Ta2Si3C4Ge [I-4m2, tetragonal] (-1.5% biaxial strain in the (110) plane) was studied in PET-OMat-S (machine-learned potential), where its volume per atom equals 13.7 Å³/atom.

Within DFT-PBEsol, Mg2ZrTaN4 [P2/m, monoclinic] is found to have a volume per atom of 10.8 Å³/atom.

Pt5Se6Te4 [P3m1, trigonal] (at 0.5 GPa) was studied in r2SCAN+D3(BJ), where its cell parameter a equals 3.873 angstrom, its lattice constant c equals 25.21 angstrom, its volumetric mass density equals 9.935 g/cm3, its average nearest-neighbor distance ⟨d_NN⟩ equals 2.584 angstrom, its minimum first-shell distance around Se equals 2.550 angstrom and its longest Se bond length in the first coordination shell equals 2.573 angstrom.

Within PET-OMat-S (machine-learned potential), CaYCuSe3 [Cmcm, orthorhombic] is found to have a volume per atom of 23.4 Å³/atom.